Simulation summary

formula & case & functional & remark & EFS^seg, bulk Mo interstitial site to Mo fracture surface (negative if bound) [eV] \\
\hline
H at the coincidence interface of Mo(110) with two sheets of graphene & one solute atom per 1.12 nm², matched at 16:22 surface cells, rotated by 6.2°, graphene strained by -0.1% and -2.6% & r²SCAN+rVV10 & not checked against measurements; an idealized interface, with no sites tried inside the graphene & -1.42 \\